First-principles data

Compound  Space group  System  Theory  Result
Li2BiNbO6  R-3  -  PET-OMat-S (machine-learned potential)  shear modulus (Hill average) 69.89 GPa; Young's modulus (Hill average) 175.6 GPa; elastic constant C11 212.3 GPa; elastic constant C12 54.74 GPa; elastic constant C13 88.18 GPa; elastic constant C33 196.0 GPa
rutile tantalum dioxide  -  under an applied pressure of 6 GPa  AM05  density of states within about 0.2 eV of the Fermi level 0.380 states/eV per atom
TaMo5N6  Cm  -  PW91  density of states within about 0.4 eV of the Fermi level 0.517 states/eV per atom
Sc2GeSiO7  Cm  -  r2SCAN  mean electron effective mass 2.17 m_e
GaAlNP  P3m1  -  PBE  volume 15.7 Å³/atom
MnP-type nickel monosilicide  Pnma  -  PBEsol  density of states within about 0.4 eV of the Fermi level 0.291 states/eV per atom
PtNi2Si6  P-3m1  -  PBE  density 6.123 g/cm³; mean distance to the nearest neighbour 2.363 Å; lattice constant a 3.941 Å; lattice constant c 9.697 Å; mean distance from the Pt site to its 8 nearest neighbours 2.489 Å
Sr2Ga3Al5  P2  at 3 GPa  PBEsol  lattice constant a 6.105 Å; lattice constant b 6.124 Å; lattice constant c 6.222 Å; density 4.230 g/cm³; mean distance to the nearest neighbour 2.700 Å; shortest distance from Sr to its first shell of neighbours 3.254 Å